compound & space group & theory & remark & result \\
\hline
Al2 Cu1 Pt2 & P3m1 & PET-OMat-S (machine-learned potential) & - & volume per atom 16 Å^3/atom \\
Al1 Ti1 W1 & I4mm & PBEsol & doubtful & resistivity ρ at 300 K 87 micro-ohm cm \\